When NbRhIrZn in I-4m2 is calculated with r²SCAN, the first-neighbor distance r(Nb–Ir) is 2.70 Å, the first-neighbor distance r(Nb–Rh) is 2.70 Å and the first-neighbor distance r(Rh–Zn) is 2.70 Å.
When Ba2InSn2 in C2/m is calculated with r²SCAN, the PDOS(EF) of barium 5d orbitals per eV per atom of Ba is 0.17, the PDOS(EF) of indium 5s orbitals per eV per atom of In is 0.019, the PDOS(EF) of indium 5p orbitals per eV per atom of In is 0.074, the PDOS(EF) of tin 5s orbitals per eV per atom of Sn is 0.012 and the PDOS(EF) of tin 5p orbitals per eV per atom of Sn is 0.16.
When MgPt2 in C2/m is calculated with r²SCAN (remark: metallic, and in good metals electrons carry most of the heat), the Pugh's ductility index (B/G) is 2.39, the longitudinal sound velocity is 4.32 km s⁻¹, the transverse elastic wave velocity vt is 2.24 km s⁻¹, the vm is 2.50 km s⁻¹, the Debye temp. is 300 K and the minimum lattice thermal conductivity κ_min is 0.79 W/(m·K).
We ran r²SCAN+U+rVV10 on NaSnVCl6 in P-31c and found that its occupied Cl 3p band center relative to the valence band maximum is -2.74 eV.